Simulation summary

[BEEF-vdW] Mg2Ir5ZnB2 (space group P4/mbm), neutral Ir on the Zn site (Ir(Zn)), 40-atom cell, from the pure elements (remark: doubtful: it includes the strain energy of another functional's geometry): formation energy = 1.68 eV
[DFT-HSE06] Sr2GeO4 (space group P21/c): calculated widest gap near the Fermi level = 5.486 eV, calculated gap between filled and empty levels = 5.486 eV